Within r²SCAN, Ta2RuCo in P4/mmm (remark: not the ground state) is found to have a net magnetization of 0.53 μ_B/atom.
Within GGA-PBE, an atomically thin sheet of W<sub>2</sub>MoReSe<sub>4</sub>S<sub>4</sub> is found to have a net magnetization of 0.05 μ_B/atom.
orthorhombic ordered K0.5Rb1.5NiO2 in Amm2 was studied in PBE+U, where its net magnetization equals 0.40 μ_B/atom.
Within AM05, a (11-20)-oriented surface of LiCrSSe in R3m (film 3.6 angstroms in thickness) is found to have a net magnetization of 0.75 μ_B/atom.
Within revPBE, Rh3Cu2Pd in P-62m is found to have a net magnetization of 0.22 μ_B/atom.
The (001) surface of GdGaO3 in C2/m (17.3 Å film) was studied in GGA-PBEsol, where its net magnetization equals 1.40 μ_B/atom.
The (100) surface of Rh3Ni2 in C2/m (11.3 Å film) was studied in GGA-PBE, where its net magnetization equals 0.28 μ_B/atom.
Within GGA-PBE, a (010) film of FeSb2 (about 13 Å thick, with P for the outermost Sb) is found to have a net magnetization of 0.16 μ_B/atom.
Within GGA-PBEsol, a (111)-cut slab of Ni<sub>3</sub>Fe (film thickness ~8 Å) is found to have a net magnetization of 1.21 μ_B/atom.
Within BLYP, rutile VO2 in P42/mnm is found to have a net magnetization of 0.33 μ_B/atom.
Within GGA-PBEsol, a (11-20)-oriented surface of NiCu<sub>3</sub> in R-3m (film 5.0 angstroms in thickness) is found to have a net magnetization of 0.10 μ_B/atom.
Within optB86b-vdW, a (001)-cut slab of CuZr<sub>2</sub> (approx. thickness 11 Å, Ti instead of the outermost Zr) is found to have a net magnetization of 0.54 μ_B/atom.
Within optB86b-vdW, a (100)-cut slab of manganese aluminum germanide (MnAlGe) (approx. thickness 8 Å, Fe instead of the outermost Mn) is found to have a net magnetization of 0.65 μ_B/atom.
A (001) film of TiSi (about 10 Å thick, with Sn for the outermost Si) was studied in AM05, where its net magnetization equals 0.11 μ_B/atom.
Within DFT-LDA, a sheet of MnFeP2S6 in C2 (2 layers) is found to have a net magnetization of 0.79 μ_B/atom.
Within GGA-PBEsol, a (10-10)-oriented surface of RhCo<sub>2</sub> in P-3m1 (film 6.7 angstroms in thickness) is found to have a net magnetization of 1.26 μ_B/atom.
An atomically thin sheet of iron oxychloride (FeOCl) in Pmmn (3 layers thick) was studied in optB88-vdW (remark: not the ground state), where its net magnetization equals 1.43 μ_B/atom.
RuCo in P-3m1 was studied in GGA-PBE, where its net magnetization equals 0.72 μ_B/atom.
Within HSE, a sheet of 1T-CrTe2 in P-3m1 (1 layer) is found to have a net magnetization of 0.82 μ_B/atom.
WV<sub>2</sub>MoO<sub>10</sub> in P-4 was studied in LAK, where its net magnetization equals 0.14 μ_B/atom.
Within r²SCAN, a (11-20)-oriented surface of FePtNi in P3m1 (film 5.3 angstroms in thickness) is found to have a net magnetization of 1.39 μ_B/atom.
Within BLYP, a (010)-oriented surface of FePdNi in Imm2 (film 3.5 angstroms in thickness) is found to have a net magnetization of 1.40 μ_B/atom.
Within GGA-PBEsol, a (11-20)-oriented surface of FeCo<sub>2</sub> in P-3m1 (film 6.2 angstroms in thickness) is found to have a net magnetization of 2.07 μ_B/atom.
Within r²SCAN, the (100) surface of VNbO4 in I-4m2 (3.9 Å film) is found to have a net magnetization of 0.33 μ_B/atom.
A (10-10)-oriented surface of RhCo in R-3m (film 3.8 angstroms in thickness) was studied in GGA-PBE, where its net magnetization equals 1.44 μ_B/atom.
Mn<sub>3</sub>Co<sub>3</sub>S<sub>2</sub>O<sub>4</sub> in C2/m was studied in GGA-PBE, where its net magnetization equals 0.98 μ_B/atom.
A (110)-cut slab of iron platinum (FePt) (roughly 11 Å in thickness, a {100} face of the cubic parent, outermost iron substituted with silicon) was studied in GGA-PBE, where its net magnetization equals 1.05 μ_B/atom.
Within GGA-PBE, a (001)-oriented surface of Fe<sub>2</sub>Co<sub>2</sub>Ni in C2/m (film 16.4 angstroms in thickness) is found to have a net magnetization of 1.88 μ_B/atom.
Within GGA-PBEsol, GdY2N3 in P-3m1 is found to have a net magnetization of 1.17 μ_B/atom.
Within r²SCAN, BeFeCo<sub>2</sub> in Fm-3m is found to have a net magnetization of 1.23 μ_B/atom.
Within rev-vdW-DF2, nickel gallium sulfide (NiGa<sub>2</sub>S<sub>4</sub>) in P-3m1 (remark: doubtful: the smearing may have much effect on the result) is found to have a net magnetization of 0.26 μ_B/atom.
Within GGA-PBEsol, a (001)-cut slab of Pt<sub>2</sub>GeSi (roughly 7 angstroms thick, using the ordered phase's crystallographic axes, outermost germanium atoms replaced by vanadium) is found to have a net magnetization of 0.25 μ_B/atom.